Calculated properties

SCAN predicts that W3FeV4 in Im-3m (remark: doubtful: it includes the strain energy of another functional's geometry) has a ΔH_mix relative to VW (Pm-3m) and VFe (Pm-3m) of 40.30 meV atom⁻¹.